Computed values

## rock-salt GaN doped with 16.7 at.% Dy (cation basis), zero pressure, one Ga40Dy8N48 SQS
r²SCAN+rVV10 results
remark: this method missed its lab check
total energy relative to the wurtzite structure: 630.7 meV per formula unit

## amorphous Al2O3 with 7.2 OH per nm², reaction C10H23OSi* + H* → C10H24OSi at a full inhibitor layer of (dimethylamino)dimethyl(octyl)silane (bound by SiMe2(nOct)(NMe2) + H* → SiC10H23* + C2H7N; 2.7 per nm²), 1.11 nm² cell
transition-state theory on optB88-vdW//r²SCAN+rVV10 results
remark: r2SCAN+rVV10 missed its lab check on layers' densities and losses; one patch of a glass that a learned potential made; the slab has a lower form
E_a,des of the gaseous product at 250 °C (Arrhenius): 2.03 eV
common logarithm of k_des in s⁻¹ for the volatile product at 250 °C: 1.3

## InN, zirconium dopant on an indium site
HSE06 + a hydrogenic model with r²SCAN's band mass results
remark: an unsure finite-size correction; less sure for a partly filled d or f shell; this method missed its lab check
(0/+1) CTL above the VBM: 0.68 eV
(0/+1) CTL below the CBM: 0.00 eV

## InGaZnO4 quenched into the amorphous state at 270 K ps⁻¹, Ga atom (bonded to 5 O at 1.86 to 1.98 Å), no defects, quench #5
LAK on r²SCAN geometries results
remark: such values missed their lab check; a learned potential made the glass
⁷¹Ga quadrupolar coupling constant C_Q: -11.1 MHz

## reaction Ir(EtCp)(chd)(g) → Ir(s) + 35/4 C(s) + 17/4 CH4(g), chd: 1,3-cyclohexadiene
rev-vdW-DF2 results
remark: this method missed its lab check, putting depositions too far uphill
electronic contribution to the reaction energy: -5.58 eV
ΔG_rxn (200 °C, each gas at 1 bar): -7.75 eV
ΔG_rxn (300 °C, each gas at 1 bar): -8.15 eV
ΔG_rxn (400 °C, each gas at 1 bar): -8.54 eV

## F_O in the TiN(001)/a-HfO2/TiN(001) stack with 5.2 excess O per nm², site coordinated to 1 Hf and 1 Ti, 1.9 Å from the electrode's surface plane at interface 1, 8.6×10¹³ cm⁻²
LAK results
remark: one site in one model; not checked against measurements
defect formation energy for electrons exchanged with the electrode Fermi level, with respect to F2 and O2 molecules: -1.02 eV

## aluminum-doped tetragonal ZrO2 (space group P42/nmc) with Al on 6.25% of its cation sites and compensating vacancies on 1.56% of its O sites, lattice-matched to the polar phase's (001) plane under 0% biaxial strain, own minimum-energy orientation, cation disorder from a single Zr30Al2O63 SQS
LDA results
remark: not checked against measurements
shortest lattice parameter of the pseudocubic cell: 5.000 Å
intermediate-length cell edge in the pseudocubic setting: 5.010 Å
longest edge of the pseudocubic cell: 5.190 Å

## the hcp Ru(0001) / 12.3 B atoms per nm² / hcp Ru(0001) junction, listed from the bottom up, close-packed rows parallel
r2SCAN results
remark: this method missed its lab check; an idealized interface; the parted faces rebuild
work of separation W_sep at the weakest plane: 5.41 J m⁻²